aqueous cleavage of the Si-Si bond of Si(OSiH3)2(SiH3)-SiH3 (a cluster model of silicon under its native oxide) by water, 3 additional explicit water molecules, pure water, direct pathway without an adduct by LC-ωPBE-D3(BJ)/SMD//B3LYP-D4 (remark: this method missed its lab check) -> free energy of activation ΔG_act (25 °C, max. rise from reactants or any prior minimum) 99.9 kJ/mol, lg(k/s⁻¹) per bond from Eyring theory in pure H2O at 25 °C -4.7
an isolated pair of neutral B and Hg atoms, lowest electronic state found, the interaction energy over the bare nuclei's repulsion by scalar-relativistic r2SCAN (remark: not checked against measurements) -> interatomic screening function at 1.8 Å separation 0.000154, interatomic screening function at 2 Å separation -0.000107, interatomic screening function at 2.2 Å separation -0.000201
H/Al(110) with 1.1 H atoms nm⁻² adsorbed on the originally clean surface, 0.90 nm² supercell by r2SCAN+rVV10 -> avg. Bader partial charge prior to modification, surface Al binding 1 added H -0.07 e, Q_Bader (mean, after modification) of surface Al bonded to 1 added H 0.84 e, average backbond length to Al before the modification for surface Al bound to 1 of the added H (intact backbonds only) 2.789 Å, average length of the unbroken Al–Al back bonds after surface modification, for surface Al atoms with 1 added H attached 2.856 Å
adsorbate-free Mo (110) facet, C atom (in C4H10Al; bonded to 2 H, C and Al, and to Mo of the surface) of reacted AlEt3 (split into C4H10Al (on Mo) and C2H5 (on Mo)), at a coverage of 0.89/nm² by PBEsol ΔSCF on r2SCAN+rVV10 geometries (remark: its lab check passed, but had no case like this; other products may be lower) -> C 1s core-electron binding energy (CEBE) from EF on a scale anchored to one measured line 283.74 eV